Calculated properties

When a Ga atom (bonded to 5 O; 3.83 Å from the defect) at interstitial H (charge +1; as a hydroxyl; nearest metals In at 2.3 Å, Ga at 2.4 Å, In at 2.5 Å, Ga at 2.6 Å and Ga at 2.9 Å) in InGaZnO4 in the amorphous phase is calculated with DFT (r2SCAN) (remark: not checked against measurements; a learned potential made the glass; without the cell's charged background, about 0.2 eV higher per unit of positive charge; with the core hole its sign may differ), the initial-state Ga 1s core-level shift (CLS) from the mean Ga binding energy in the defect-free film is -0.08 eV and the initial-state Ga 1s core-level binding energy shift relative to the same atom in the defect-free structure is 0.01 eV.
When gaseous GeF2Br (name: bromodifluorogermyl radical) is calculated with PBE0-D3(BJ)//ωB97X-D3(BJ) (remark: not checked against measurements), the ionisation energy (vertical) is 10.36 eV, the first adiabatic ionization energy is 9.22 eV, the vertical electron affinity (VEA) is 2.90 eV, the electron affinity (adiabatic) is 3.71 eV and the vertical detachment energy of the anion is 4.26 eV.
We ran rev-vdW-DF2//r²SCAN+rVV10 on the reaction Si-H* + SnCl4 → Si-Cl* + SnHCl3 on Si(100)-(2×1):H with one H per dimer atom (1.18 nm² surface unit cell) (remark: not checked against measurements) and found that its reaction energy from the separated reactants to the adsorbed products is -0.50 eV, its net reaction energy with reactants and products at infinite separation is -0.24 eV and its E_des of the gaseous product is 0.26 eV.
When Ru2Si (Pnma) (0.2 at.% Si-rich) is calculated with PBEsol + transition-state theory with r²SCAN vibrations (remark: the same calculation in r2SCAN missed its lab check on diffusion in compounds; a lower path may exist), the diffusion activation energy Q of Si in the c direction at 300 °C (net atomic transport, not tracer) is 2.67 eV, the log₁₀(D_c / cm² s⁻¹) for net Si transport at 100 °C (non-tracer) is -40.9, the log₁₀(D_c / cm² s⁻¹) for net Si transport at 300 °C (non-tracer) is -28.2 and the log₁₀(D_c / cm² s⁻¹) for net Si transport at 400 °C (non-tracer) is -24.8.
We ran transition-state theory on r²SCAN+rVV10 on the reaction [C7H17NO2Si]H* + MoO2Cl2 → [C7H17NO2Si]MoO2Cl* + HCl at a full inhibitor layer of (3-aminopropyl)triethoxysilane (bound by APTES + H* → SiC7H18NO2* + C2H6O; 1.4 per nm²), less one molecule per cell, on OH-terminated amorphous SiO2 (4.1 OH nm⁻²) (supercell area 1.45 nm², p_gas = 10 Pa) (remark: not checked against measurements; one patch of a glass that a learned potential made; the slab has a lower form; with estimated vibrations) and found that its Arrhenius activation energy of the reaction from the adsorbed state at 400 °C is 1.30 eV, its log10 of the frequency factor for reaction of the adsorbed molecule in s⁻¹ at 400 °C is 14.0, its lg(k/s⁻¹) for the reaction starting from the adsorbed state, 400 °C is 4.2, its base-10 logarithm of the reverse rate coefficient in s⁻¹ at 400 °C is 12.1, its Arrhenius activation energy for product desorption into the gas phase at 400 °C is 0.25 eV and its log10 of the pre-exponential factor for product desorption in s⁻¹ at 400 °C is 15.0.
We ran DFT (r2SCAN) on an O vacancy in amorphous In-Ga-Zn oxide (In:Ga:Zn = 3:1:1) (Fermi level at the conduction band minimum, against ½O2) (remark: a learned potential made the glass; not checked against measurements) and found that its formation energy standard deviation among defect sites, charge +2 is 0.66 eV.
When the reaction N-H* + Hf(NMe2)4 → N-Hf(NMe2)3* + HNMe2 (Hf(NMe2)4 = tetrakis(dimethylamido)hafnium) at a full inhibitor layer of methanesulfonic acid (bound by MeSO3H + NH2* → CH3SO3* + NH3; 3.4 per nm²), less one molecule per cell, on a-Si3N4 surface bearing 4.3 NH2 groups and 4.3 NH groups per nm² (1.16 nm² surface unit cell) is calculated with ωB97M-V//r²SCAN+rVV10 (remark: not checked against measurements; its edge-sharing tetrahedra may be unusually reactive; one patch of a glass that a learned potential made; the slab has a lower form), the transition-state energy relative to the separated reactants is 0.15 eV, the energy barrier with respect to the adsorbed state is 1.30 eV, the ΔE‡ shift of the TS level by the inhibitor (inhibited − uninhibited, best site on each) is 1.14 eV, the reaction energy from the separated reactants to the adsorbed products is -0.26 eV and the net reaction energy with reactants and products at infinite separation is -0.67 eV.
When the elementary step CH3C(C)CCH3* + O* → CH3C(C)CCH2* + OH* on Ru(0001) is calculated with optB88-vdW//rev-vdW-DF2 (remark: the same calculation in rev-vdW-DF2 missed its lab check), the activation energy E_a (reference: reactants adsorbed separately) is 1.42 eV.
We ran r²SCAN+rVV10 on HfO2 (polar orthorhombic, Pca2_1) co-doped with Gd on 12.5% and Ge on 6.25% of cation sites, with charge-compensating vacancies on 3.12% of the O sublattice (0 GPa, one Hf26Gd4Ge2O62 quasirandom supercell, spatially uniform +P to −P switching, tetragonal pathway) (remark: not checked against measurements; the tetragonal structure is distorted; the reversed state isn't stable) and found that its E_b to reach the tetragonal phase is 25.6 meV per formula unit.
We ran r²SCAN+rVV10//rev-vdW-DF2 on the reaction AlH(N(CH3)3)* → Al(N(CH3)3)* + H* on Al-terminated RuAl(100) (remark: the same calculation in rev-vdW-DF2 missed its lab check) and found that its forward activation barrier from the adsorbed reactant is 1.18 eV.
When interstitial oxygen at the commensurate interface between Al3Sc(111) and the nitrogen-terminated TiN(111) surface (1 solute per 0.87 nm², 1:4 surface unit cell match, twist angle 0°, TiN strain -3.4% and -3.4%) is calculated with RPBE (remark: not checked against measurements; an idealized interface, with no sites tried inside the TiN), the segregation energy at the most stable site, relative to an interstitial site in bulk Al3Sc (negative = favourable) is -0.86 eV.
We ran r²SCAN molecular dynamics on the recoil ejection of O from the surface of bare amorphous HfO2 (PKA: outermost O with 2 O–Hf bonds to the surface, E_PKA = 10.46 eV, direction: outward normal, cell: 1.19 nm², temperature: 0 K, one trajectory) (remark: a learned potential made the glass) and found that its maximum restoring force on the O atom is 6.02 eV/Å, its height gained by the oxygen atom at the force maximum is 0.89 Å, its polar angle of the outgoing velocity as the O comes free is 26 deg, its surface-parallel component of the O kinetic energy at escape is 0.20 eV, its slab kinetic energy as the O atom clears the surface is 0.18 eV and its maximum displacement magnitude among slab atoms when the O recoil has just cleared the surface is 0.25 Å.